Calculated properties

crystal & case & theory & remark & shortest adsorbate–surface N–O distance [Å] & d_max(N–O) to the surface [Å] & Δz above the uppermost heavy atom of the adsorbate-free surface [Å] \\
\hline
clean monoclinic HfO₂(001) surface & N atom (bonded to 2 O of the surface) of reacted NF3 (split into N (on O) and 3 × F (on Hf)), areal coverage of 0.95 per square nanometer & r²SCAN+rVV10 & the surface is metastable, as it has a lower form; other products may be lower & 1.23 & 1.28 & 1.1 \\